Simulation summary

* zinc blende hafnium carbide in No. 216: DFT (PBEsol) calculated minimum direct energy gap 0.188 eV